Calculated properties

WC run on Rb2CuAgZn2Se4 in C2/m, -2.4% uniaxial strain along [100], other dimensions held finished: calculated VBM–CBM gap = 1.55 eV
DFT (PBEsol) run on BaEu₅Ca₂Mg₄ in I4/mmm, No. 139 finished: Hill-averaged Poisson ratio = 0.266, longitudinal acoustic velocity (polycrystalline average) = 2.833 km/s, polycrystalline shear wave velocity = 1.599 km/s, θ_D^el = 161.7 K
DFT (PBEsol) run on ordered Hg₀.₃₇₅Zn₀.₆₂₅S₀.₆₂₅Se₀.₃₇₅ in P3m1, No. 156, +2.4% biaxial strain parallel to (0001) finished: calculated VBM–CBM gap = 0.00 eV
HSE06 hybrid DFT run on La₂Se₂HF in P-6m2, No. 187 finished: calculated VBM–CBM gap = 2.67 eV
HSE06 hybrid DFT run on Ba4PI4Br in C2/m finished: calculated minimum direct energy gap = 2.397 eV
MACE-MPA-0 (machine-learned potential) run on LaCu₂Sn₃ in P6/mmm, No. 191 finished: elastic constant C44 = 7.46 GPa, Hill-averaged Poisson ratio = 0.402
PET-OMat-S (machine-learned potential) run on cadmium carbodiimide (CdCN₂) in R-3m, No. 166 finished: lattice thermal conductivity (κ_xx + κ_yy + κ_zz)/3 at 300 K = 4.353 W m-1 K-1, basal-plane (⊥ c) lattice thermal conductivity at T = 300 K = 3.723 W m-1 K-1, κ_L,c(300 K) = 5.612 W m-1 K-1, mean phonon thermal conductivity κ_ph at 300 K, excluding phonon-isotope scattering = 4.374 W m-1 K-1
r2SCAN meta-GGA run on SrPbSeO6 in P312 finished: ε_s = 12.1
r2SCAN meta-GGA run on A15 V3Sn in Pm-3n, +1% biaxial strain in the (001) plane, other dimensions held finished: wavenumber of the lowest-lying optical phonon at the Brillouin zone centre (negative if imaginary) = 89.19 cm⁻¹
r2SCAN meta-GGA run on Fe7CoN2 in I4/mmm (remark: without LO-TO splitting) finished: highest optical phonon frequency at Γ = 761 cm⁻¹
HISS run on LiSr₂LaSe₄ in P2/m, No. 10 finished: calculated minimum direct energy gap = 2.549 eV, reciprocal of the direction-averaged inverse hole effective mass = 0.688 m_0, arithmetic mean of the Voigt and Reuss shear moduli = 27.32 GPa, Hill-averaged Young's modulus = 68.33 GPa, Hill-averaged Poisson ratio = 0.251, longitudinal acoustic velocity (polycrystalline average) = 4.212 km/s
HSE06 hybrid DFT run on CsBi₂F₇ in Cmmm, No. 65, under uniaxial strain of +1.5% in the [001] direction finished: calculated minimum direct energy gap = 4.808 eV, ΔE vs. the undeformed cell = 1.862 meV per atom, tension-positive uniaxial stress = 1.980 GPa
HISS run on BaSrCdB₂O₆ in Cm, No. 8 finished: arithmetic mean of the Voigt and Reuss shear moduli = 41.30 GPa, Hill-averaged Young's modulus = 108.3 GPa, maximum phonon frequency at Γ (simulation cell) = 1305 cm⁻¹, formation energy referenced to the C2/m phases of Ba₂CdB₂O₆ and Sr₂CdB₂O₆ = 9.285 meV per atom, Hill-averaged Poisson ratio = 0.312, longitudinal acoustic velocity (polycrystalline average) = 5.326 km/s
HSE06 hybrid DFT run on Sr₂ZrPbO₆ in P2₁/c, No. 14 finished: calculated VBM–CBM gap = 3.78 eV
HSE06 hybrid DFT run on strontium zincate (SrZnO₂) in R-3m, No. 166, +2.4% biaxial strain parallel to (0001) finished: out-of-plane strain ε_⊥ for the (0001) orientation = -1.131 %
r²SCAN-L run on Sr2N2Cl in C2/c finished: V/N = 19.9 Å^3/atom
GFN1-xTB (tight binding) run on 33R-carborundum, -0.5% biaxial strain parallel to (11-20) finished: calculated VBM–CBM gap = 2.24 eV [measured: unstrained SiC (33R, R3m): band gap = 3.0 eV]
r²SCAN+D3(BJ)-ATM run on Sr2GeO4 in I4/mmm (remark: without LO-TO splitting) finished: highest optical phonon frequency at Γ = 624 cm⁻¹
r2SCAN meta-GGA run on monoclinic hafnium molybdate in C2/c, No. 15 (remark: without LO-TO splitting) finished: highest optical phonon frequency at Γ = 1025 cm⁻¹
DD-r²SCANH+SOC run on Cd₄MgZnSe₅Te in Cm, No. 8 finished: calculated minimum direct energy gap = 1.962 eV
DFT (PBEsol) run on Cs₂GeF₂Cl₄ in I4/mmm, No. 139, at 1 GPa (remark: without LO-TO splitting) finished: highest optical phonon frequency at Γ = 561 cm⁻¹
DFT-LDA run on Pd₃Mg₂In in P-3m1, No. 164 finished: electronic density of states near the Fermi level (within about 0.4 eV) = 0.374 states/eV per atom, formation energy referenced to the Pm-3m phases of PdIn and PdMg = -44.82 meV per atom
HSE06 hybrid DFT run on PdAuCuSn₂ in P3m1, No. 156 (remark: without LO-TO splitting) finished: highest optical phonon frequency at Γ = 195 cm⁻¹
r2SCAN meta-GGA run on B1 aluminium nitride, -2% biaxial strain parallel to (110) finished: ΔE vs. the undeformed cell = 15.97 meV per atom, mean biaxial stress (tension positive) = -15.76 GPa
r2SCAN meta-GGA run on AlB2N3 in I-4m2, at 1.5 GPa finished: a-axis lattice constant = 2.708 Å, lattice constant c = 11.88 Å, crystallographic density D_x = 3.456 g/cm^3, ⟨d_NN⟩ = 1.646 Å, minimum first-shell distance around N = 1.610 Å, largest N–ligand distance in the first coordination shell = 1.617 Å
PET-OMat-S (machine-learned potential) run on CsNaCdSe2 in I-4m2 (remark: without LO-TO splitting) finished: highest optical phonon frequency at Γ = 226 cm⁻¹
PET-OMat-S (machine-learned potential) run on Y2N in I41/amd (remark: without LO-TO splitting) finished: highest optical phonon frequency at Γ = 370 cm⁻¹
HSE06 hybrid DFT run on Ti₂Cu₃ in C2/m, No. 12 finished: calculated VBM–CBM gap = 0.00 eV
r²SCAN+D3(BJ) run on ordered Rb₀.₅K₀.₅LiSe in P4mm, No. 99 finished: reciprocal of the direction-averaged inverse hole effective mass = 0.973 m_0
PET-OMAD-S+D3(BJ) (machine-learned potential) run on cesium dibromoiodate(I) (CsIBr₂) in R-3m, No. 166 finished: bulk modulus K = 15 GPa
r2SCAN meta-GGA run on K2LaRuO6 in Fm-3m finished: electronic density of states near the Fermi level (within about 0.2 eV) = 0.483 states/eV per atom
r2SCAN meta-GGA run on GaAl2N3 in P31m finished: crystallographic density D_x = 4.274 g/cm^3, ⟨d_NN⟩ = 1.897 Å, a-axis lattice constant = 5.422 Å, lattice constant c = 5.057 Å, mean bond length between the N site and its 4 nearest neighbours = 1.911 Å